Computed values

crystal  symmetry  system  theory  remark  result
BeRh₂O₄  Fd3̄m, No. 227  (211) surface plane  r²SCAN  may be polar  specific surface energy 1.76 J/m²
Na₁₉Ag₄InGe₈Se₂₈  P1̄, No. 2  -  HSEsol  -  computed E_g (with SOC) 1.64 eV; mass density 4.11 g/cm3; E_hull (compound itself excluded from the hull) 23 meV per atom
Ba₄Zr₂₇InPb₄  P4/mmm, No. 123  -  r²SCAN  -  G 25 GPa; elastic modulus 64 GPa
LiP₃H₂  Pna2₁, No. 33  -  r²SCAN  -  computed energy gap 2.27 eV